First-principles data

Compound; Space group; Case; Theory; Remark; Surface energy [J/m²]
(111) Cs2ZrCl6 surface; Fm-3m, no. 225; 12.0 Å thick; DFT-LDA; doubtful: it includes the strain energy of another functional's geometry; 0.1